Computed values

Crystal, System, Functional, Harmonic mean of the directional hole effective masses [mₑ]
GeTe, sheet, rVV10, 0.207